DFT results

When TiRuCN (R3m) is calculated with SevenNet-0 (machine-learned potential), the energy of formation is -0.51 eV per atom. We ran vdW-DF-C09 on Na2SiMoN4 (I-4) (+4.5% biaxial strain in the (001) plane, other dimensions held) and found that its mean electron mass is 1.46 electron masses. We ran mBJ on InGaAl2BP5 (Cm) and found that its hole mass (harmonic mean over directions) is 0.476 m_e. When ZnSnGePAs (P1) is calculated with DFT (r2SCAN), the bulk modulus is 64 GPa. We ran DFT (r2SCAN) on Ag2ZnGeSe3Te (Amm2) and found that its energy of formation is -0.28 eV per atom. When ScVCu4Ga2 (P4/mmm) is calculated with DFT-PBEsol (remark: not the ground state), the density of states within about 0.2 eV of the Fermi level is 0.512 states/eV per atom, the spin polarisation near the Fermi level is 15.74 % and the largest spin moment on one atom is 1.712 μB. We ran DFT (r2SCAN) on Gd4SnPTe2 (P2/m) and found that its density of states within about 0.2 eV of the Fermi level is 0.306 states/eV per atom, its spin polarisation near the Fermi level is 21.37 % and its largest spin moment on one atom is 6.819 μB. We ran DFT (r2SCAN) on K2ZnCl2Br2 (I4/mmm) (on the lattice of K2CdCl2Br2) (remark: doubtful) and found that its hole mass (harmonic mean over directions) is 2.073 m_e. We ran DFT-PBEsol on CsRb3P2Cl10 (Pmm2) and found that its bulk modulus is 12 GPa. We ran PBEsol+D3 on ordered Ga0.5Al0.5As (C2/m) and found that its volume is 23.4 Å³ per atom. We ran DFT-PBEsol on Rh2Co (C2/m) and found that its shortest distance from Rh to its first shell of neighbours is 2.545 Å and its longest distance from Rh to its first shell of neighbours is 2.693 Å. We ran DFT (r2SCAN) on TaMoRh8 (Cmmm) and found that its lattice constant a is 3.854 Å, its lattice constant b is 19.22 Å, its lattice constant c is 3.855 Å, its density is 12.79 g/cm³, its mean distance to the nearest neighbour is 2.697 Å and its shortest distance from Rh to its first shell of neighbours is 2.655 Å. We ran DFT-PBEsol on Rb2MnBr4 (Fmmm) (remark: doubtful) and found that its mean electron mass is 4.70 electron masses. We ran r²SCAN0+SOC on Ga2O6BrCl (R3m) and found that its volume is 16.7 Å³ per atom. When RbKMnF6 (F-43m) (spins up-up-down-down) is calculated with DFT-PBEsol, the mean distance to the nearest neighbour is 2.067 Å. We ran WC on InGa3BAs5 (R3m) (at 6 GPa) and found that its computed band gap is 0.00 eV. We ran DFT (r2SCAN) on Mo3CoNi2Si3 (P3m1) and found that its volume is 14.2 Å³ per atom. When CsCl-type CsBr is calculated with hybrid DFT (HSE06), the mean electron mass is 0.32 electron masses. When In4AuSb5 (R-3m) (on the lattice of In4GaSb5) is calculated with hybrid DFT (HSE06), the computed band gap is 0.00 eV. We ran MN12-SX on Pb3ZnSe3Te (Pmm2) and found that its computed smallest direct gap is 0.804 eV. When SnSi6C3Ge4 (Cm) (-0.75% uniaxial strain along [100]) is calculated with DFT-PBEsol, the reflectance at 589 nm is 52.01 %, the refractive index at 589 nm is 4.304, the extinction coefficient at 589 nm is 2.782, the refractive index at 193 nm is 1.369 and the extinction coefficient at 193 nm is 2.456. When Rb2AgCrI6 (P-3m1) (no spin) is calculated with DFT-PBEsol, the computed band gap is 0.00 eV. We ran SevenNet-l3i5 (machine-learned potential) on ordered Hf0.75Zr0.25O2 (P-4m2) (-3% biaxial strain in the (001) plane) and found that its volume is 10.9 Å³ per atom. We ran DFT (r2SCAN) on dhcp Pd and found that its lattice constant a is 2.758 Å, its lattice constant c is 9.113 Å, its density is 11.78 g/cm³, its mean distance to the nearest neighbour is 2.758 Å and its shortest distance from Pd to another atom is 2.758 Å. As measured, Pd (Fm-3m) has a density of 12 g/cm³ (at STP).